rock-salt InSe (space group Fm-3m), at 1 GPa by PBE => D(E) averaged from about 0.2 eV below to about 0.2 eV above EF 0.506 states/eV per atom
BaFe₂ZrO₆ (space group P4/mmm) by r²SCAN => D(E) averaged from about 0.2 eV below to about 0.2 eV above EF 0.450 states/eV per atom, spin polarisation near the Fermi level -61.12 %, highest spin moment of any atom 3.535 Bohr magnetons
delta-Pd₂Al₃ (space group P-3m1) by PBEsol => D(E) averaged from about 0.2 eV below to about 0.2 eV above EF 0.233 states/eV per atom
alpha-elemental tin by optB88-vdW => D(E) averaged from about 0.2 eV below to about 0.2 eV above EF 0.095 states/eV per atom
Fe₂SSe (space group P-6m2) by LDA => D(E) averaged from about 0.2 eV below to about 0.2 eV above EF 0.943 states/eV per atom, Fermi-surface average of vF 2.681 10⁵ m/s
L10 NiPd (space group P4/mmm), +3.6% shear, axes [100] and [001] by PBE => D(E) averaged from about 0.2 eV below to about 0.2 eV above EF 1.667 states/eV per atom, Fermi-surface average of vF 2.710 10⁵ m/s, spin polarisation near the Fermi level -76.78 %, highest spin moment of any atom 0.773 Bohr magnetons, strain-induced change in total energy 5.691 meV per atom, stress in shear 3.775 GPa
PtNiSi2 (space group Pmn21), +1.5% biaxial strain in the (010) plane by PBEsol => D(E) averaged from about 0.2 eV below to about 0.2 eV above EF 0.304 states/eV per atom, strain-induced change in total energy 4.457 meV per atom, mean in-plane stress σ∥ (positive = tensile) 3.685 GPa
TiGe₂ (titanium digermanide) (space group I4/mmm) by optB88-vdW => D(E) averaged from about 0.2 eV below to about 0.2 eV above EF 0.942 states/eV per atom, Fermi-surface average of vF 4.132 10⁵ m/s, ΔE (vs. Fddd phase) 165.7 meV per atom
Pt₃PdZn₄ (space group Pmm2) by PBE => D(E) averaged from about 0.2 eV below to about 0.2 eV above EF 0.236 states/eV per atom
CoAg (space group R-3m), +2.25% uniaxial strain along [0001] by PBEsol => D(E) averaged from about 0.2 eV below to about 0.2 eV above EF 1.103 states/eV per atom, Fermi-surface average of vF 3.277 10⁵ m/s, spin polarisation near the Fermi level -73.31 %, highest spin moment of any atom 1.760 Bohr magnetons, strain-induced change in total energy 4.070 meV per atom, uniaxial tensile stress (negative in compression) 4.299 GPa
Ga₂Se₂Te (space group R-3m) by vdW-DF => D(E) averaged from about 0.2 eV below to about 0.2 eV above EF 0.329 states/eV per atom
Nb₂CN (space group R-3m), biaxially strained by +1% in the (10-10) plane, cell otherwise fixed by PBE => D(E) averaged from about 0.2 eV below to about 0.2 eV above EF 0.313 states/eV per atom, Fermi-surface average of vF 7.299 10⁵ m/s
Ni₃Pd (space group Fm-3m), at p = 4 GPa by PBEsol => D(E) averaged from about 0.2 eV below to about 0.2 eV above EF 1.620 states/eV per atom, spin polarisation near the Fermi level -65.69 %, highest spin moment of any atom 0.685 Bohr magnetons
CdAgCu (space group Imma) by r²SCAN => D(E) averaged from about 0.2 eV below to about 0.2 eV above EF 0.326 states/eV per atom
ZrSSe (space group R3m), at the lattice parameters of MoSSe by PBE+D3(BJ) => D(E) averaged from about 0.2 eV below to about 0.2 eV above EF 0.714 states/eV per atom, Fermi-surface average of vF 2.521 10⁵ m/s
rock-salt tin antimonide (space group Fm-3m), under uniaxial strain of +1% in the [111] direction by LDA (remark: doubtful: the k-mesh, or the interpolation on it, may be too coarse) => D(E) averaged from about 0.2 eV below to about 0.2 eV above EF 0.420 states/eV per atom, Fermi-surface average of vF 14.02 10⁵ m/s